crystal & system & functional & remark & nuclear quadrupole coupling constant C_Q of ⁶⁷Zn [MHz] \\
\hline
amorphous InGaZnO4 of low density (4.75 g/cm³) & Zn atom (bonded to 4 O; 2.74 Å from the defect) at interstitial H (charge +1; as a hydroxyl; nearest metals Zn at 2.4 Å, Ga at 2.5 Å, Zn at 2.7 Å, Zn at 3.3 Å and Zn at 3.3 Å) & LAK on r²SCAN geometries & such values missed their lab check; a learned potential made the glass; includes a lasting rearrangement of the glass & 25.6 \\